Computed values

bixbyite In₂O₃ (Ia3̄), nearest-neighbor Sn_In–N_O pair, charge +1, spin 1/2, on the In site with 6 O at a mean 2.18 Å, about C1 symmetry, nucleus: In with 5 O at 2.16 to 2.23 Å and 1 N at 2.17 Å, 2.17 Å from the atom with the most spin / r2SCAN on HSE06 geometries (remark: the isotropic part lacks core polarization) / ¹¹⁵In isotropic hyperfine constant: -170 MHz / axial hyperfine parameter b for indium-115 (with A∥ = a + 2b): -1.28 MHz